DFT results

DFT-r2SCAN run on Hf2Zr2NbC4N [P63/mmc] finished: modulus of rigidity (G) = 186 GPa, modulus of elasticity = 449 GPa
DFT-r2SCAN run on NaU2Hf4P7 [P-6m2] finished: modulus of rigidity (G) = 55 GPa, modulus of elasticity = 137 GPa
r2SCAN+rVV10 run on BaSn2TeSe2 [P-3m1] finished: modulus of rigidity (G) = 25 GPa, modulus of elasticity = 64 GPa
DFT-r2SCAN run on Pt2Ga2Al [P-3m1] finished: modulus of rigidity (G) = 60 GPa, modulus of elasticity = 160 GPa